First-principles data

Li2Cr5(PO4)4 (P-1) | r2SCAN+U | volume: 12.0 Å^3/atom
RhIr2Sn4 (R-3m, #166) | r²SCAN | volume: 20.3 Å^3/atom
SrLa3Al2 (Pmc21) | r²SCAN | volume: 31.8 Å^3/atom
Ca2Mg2PuN4 (C2/m, #12) | r²SCAN | volume: 15.2 Å^3/atom
SrCa2YbSb2O (I4mm, #107) | r2SCAN+rVV10 | volume: 26.2 Å^3/atom
Ni15AlGe4 (P4/mmm, #123) | r²SCAN | volume: 11.0 Å^3/atom
Sc3Fe7B2 (R-3m, #166) | r²SCAN | volume: 12.7 Å^3/atom
Zr2Pd9In (I4mm, #107) | r²SCAN | volume: 16.0 Å^3/atom
Rb2Ag2F7 (P-1, #2) | r²SCAN | volume: 20.5 Å^3/atom
La2MgPd4Zn3 (P-4m2) | r²SCAN | volume: 19.7 Å^3/atom
ScFeNi2C (P4/mmm, #123) | r²SCAN | volume: 11.5 Å^3/atom
Tl3PaI2Cl6 (C2/m, #12) | r2SCAN+rVV10 | volume: 35.8 Å^3/atom